DFT results

According to r2SCAN+D4, WMoTe4 in P-3m1 has a magnetic moment per atom of 0.00 μB/atom.